Calculated properties

Compound, Space group, Functional, Result
radium manganese oxide (RaMnO₂), Cmcm, r2SCAN+rVV10, E_form -2.36 eV atom⁻¹
ordered GaSb₀.₅As₀.₅, Pmc2₁, r2SCAN+rVV10, mean atomic volume 25.4 Å³/atom
Ni4PdPt, C2/m, PBEsol, mean atomic volume 12.0 Å³/atom
Mn2RuPt, Fm-3m, PBE, E_form -0.11 eV atom⁻¹